## rocksalt YN (#225), La-for-Y substitution (La_Y), Δμ at the growth limit of lowest defect ΔHf
r²SCAN with HSE06 band edges results
E_f(q = 0, EF = E_VBM): 0.56 eV